DFT results

r2SCAN gives VW$_2$N$_3$ (R32) (R32 configuration, 58% heteroatomic pairs) (remark: doubtful: it includes the strain energy of another functional's geometry) an energy relative to the R32 ordering with 67% unlike pairs of 7.666 meV atom⁻¹.